DFT results

We ran r2SCAN meta-GGA on K2W(O2)4 (space group R-3c) and found that its electron DOS effective mass is 19 m_e, its effective density of states in the conduction band at 300 K is 2.1e+21 cm^-3, its energy distance from the lowest conduction band to the next is 0.00 eV, its hole density-of-states effective mass is 29 m_e, its hole effective density of states (Nv) at 300 K is 4e+21 cm^-3 and its splitting of the top two valence bands is 0.00 eV. When SrSeO3 (space group P21/m) is calculated with r2SCAN meta-GGA, the electron DOS effective mass is 2.8 m_e, the effective density of states in the conduction band at 300 K is 1.1e+20 cm^-3, the energy distance from the lowest conduction band to the next is 0.51 eV, the hole eff. mass is 2.3 m_e, the hole density-of-states effective mass is 4.3 m_e and the hole effective density of states (Nv) at 300 K is 2.3e+20 cm^-3. When KAgUTe3 (space group Cmcm, no. 63) is calculated with r²SCAN+rVV10, the electron DOS effective mass is 3.0 m_e, the effective density of states in the conduction band at 300 K is 1.3e+20 cm^-3, the energy separation to the next conduction band of the same spin is 0.13 eV, the hole eff. mass is 3.3 m_e, the hole density-of-states effective mass is 6.7 m_e and the hole effective density of states (Nv) at 300 K is 4.4e+20 cm^-3. When SrPrCuTe3 (space group Cmcm, no. 63) is calculated with r²SCAN+rVV10, the electron DOS effective mass is 0.69 m_e, the effective density of states in the conduction band at 300 K is 1.4e+19 cm^-3, the energy distance from the lowest conduction band to the next is 0.23 eV, the hole eff. mass is 0.59 m_e, the hole density-of-states effective mass is 0.73 m_e and the hole effective density of states (Nv) at 300 K is 1.6e+19 cm^-3. We ran r²SCAN+rVV10 on Tl3AcU2Te6 (space group C2/m) and found that its electron DOS effective mass is 2.2 m_e, its effective density of states in the conduction band at 300 K is 8e+19 cm^-3, its energy separation to the next conduction band of the same spin is 0.01 eV, its hole eff. mass is 2.0 m_e, its hole density-of-states effective mass is 6.5 m_e and its hole effective density of states (Nv) at 300 K is 4.2e+20 cm^-3. When C14H10ClN3Pd (space group C2/c, no. 15) is calculated with r²SCAN+rVV10, the electron DOS effective mass is 10 m_e, the effective density of states in the conduction band at 300 K is 8.5e+20 cm^-3, the energy distance from the lowest conduction band to the next is 0.00 eV, the hole eff. mass is 7.2 m_e, the hole density-of-states effective mass is 8.3 m_e and the hole effective density of states (Nv) at 300 K is 6e+20 cm^-3. We ran r²SCAN+rVV10 on C24H20BNa (space group I-42m) and found that its electron DOS effective mass is 3.9 m_e, its effective density of states in the conduction band at 300 K is 1.9e+20 cm^-3, its energy distance from the lowest conduction band to the next is 0.05 eV, its hole eff. mass is 4.3 m_e, its hole density-of-states effective mass is 10 m_e and its hole effective density of states (Nv) at 300 K is 8.5e+20 cm^-3. We ran r2SCAN meta-GGA on MgSc2F8 (space group C2/m, no. 12) and found that its electron DOS effective mass is 6.5 m_e, its effective density of states in the conduction band at 300 K is 4.1e+20 cm^-3, its energy distance from the lowest conduction band to the next is 0.18 eV, its hole eff. mass is 4.0 m_e, its hole density-of-states effective mass is 3.9 m_e and its hole effective density of states (Nv) at 300 K is 2e+20 cm^-3. We ran r²SCAN+rVV10 on Cs5AuI4 (space group I4/m) and found that its electron DOS effective mass is 3.7 m_e, its effective density of states in the conduction band at 300 K is 1.8e+20 cm^-3, its energy distance from the lowest conduction band to the next is 0.18 eV, its hole eff. mass is 3.3 m_e, its hole density-of-states effective mass is 6.1 m_e and its hole effective density of states (Nv) at 300 K is 3.8e+20 cm^-3. We ran r²SCAN+U on NiPdPuO6 (space group P-31c) and found that its electron DOS effective mass is 8.2 m_e, its effective density of states in the conduction band at 300 K is 5.9e+20 cm^-3, its energy separation to the next conduction band of the same spin is 0.00 eV, its absolute energy difference between the majority- and minority-spin conduction band edges is 0.42 eV, its hole eff. mass is 4.7 m_e and its hole density-of-states effective mass is 7.7 m_e. When EuPO4 (space group P21/c) is calculated with r2SCAN meta-GGA, the electron DOS effective mass is 14 m_e, the effective density of states in the conduction band at 300 K is 1.4e+21 cm^-3, the energy separation to the next conduction band of the same spin is 0.00 eV, the absolute energy difference between the majority- and minority-spin conduction band edges is 3.98 eV, the hole eff. mass is 6.3 m_e and the hole density-of-states effective mass is 5.7 m_e. We ran r²SCAN+rVV10 on ThSnTe3 (space group P21/m, no. 11) and found that its electron DOS effective mass is 1.5 m_e, its effective density of states in the conduction band at 300 K is 4.6e+19 cm^-3, its energy distance from the lowest conduction band to the next is 0.05 eV, its hole eff. mass is 0.63 m_e, its hole density-of-states effective mass is 0.86 m_e and its hole effective density of states (Nv) at 300 K is 2e+19 cm^-3.